[r2SCAN ΔSCF on r2SCAN+rVV10 geometries] clean surface of InGaZnO₄ in the amorphous phase, C atom (in C2H6Ga; bonded to 3 H and Ga; C-Ga 1.97 Å) of reacted GaMe3 (split into C2H6Ga (on O) and CH3 (on Ga)), θ = 0.86 nm⁻² (remark: its lab check passed, but had no case like this; one small patch, and a learned potential made the glass; other products may be lower): BE(C 1s) relative to E_vac of the surface prior to adsorption (single-line experimental calibration) = 289.90 eV
[HSEsol] alpha-quartz silicon(IV) oxide (P3₂21, no. 154), Oᵢ–Oᵢ pair, charge-state-specific ground-state geometry (remark: the supercell may bias an open shell's anisotropy; depends on the cell's size; not checked against measurements): lowest principal elastic dipole moment at charge 0 (positive sign: defect expands the lattice) = 2.6 eV, intermediate principal elastic dipole component, charge 0 (sign convention: positive = expansive) = 8.8 eV, largest principal value of the elastic dipole tensor in charge state 0 (positive for lattice expansion) = 14.2 eV
[optB88-vdW//rev-vdW-DF2] reaction Ru(Cp)* → Ru(cyclo[CCHCHCHCH])* + H* on Ru(10-11) (remark: this method puts whole depositions too far uphill): reaction energy with each species adsorbed separately = 0.01 eV
[HSE06-D3(BJ)//r2SCAN+rVV10 with a ωB97M-V cluster correction] Si(100)-(2×1):Cl with one Cl on each dimer atom, etch step (*Si)SiCl3 + *Si-Cl → *Si-*Si + SiCl4(g), where the two that stay were already bonded before the step (SiCl4 leaving, with a neighbour's Cl; once the site has reacted with 2 HCl), cell area 1.18 nm² (remark: not checked against measurements; includes the strain of a crowded layer): ΔE_rxn before desorption of the products = 0.79 eV
[DFT-r2SCAN] Mg at the Σ9 (114)[1-10] symmetric tilt grain boundary in bcc Mo, substituting on the most open Mo site, one solute atom per 0.84 nm² (remark: this method missed its lab check): energy change on moving the solute from a substitutional site in bulk Mo to the segregation site = -1.10 eV
[DFT-r2SCAN] monoclinic hafnium(IV) oxide, Zr_Hf–Nᵢ pair, charge +2, C1 symmetry, atom: the defect's N, with 2 O, 1 Zr and 3 Hf as neighbours: Einstein frequency along the stiffest axis (all other atoms fixed) = 905 cm^-1, middle principal Einstein frequency of the atom with the rest of the lattice held fixed = 752 cm^-1, Einstein wavenumber along the softest principal axis (all other atoms fixed) = 295 cm^-1